First-principles data

Q: What does r2SCAN give for CdZn₅Se₆ (space group P3m1) (constrained to the MgZn₅Se₆ lattice) (remark: without LO-TO splitting)?
A: The maximum zone-center phonon frequency (no LO-TO splitting) is 247 1/cm.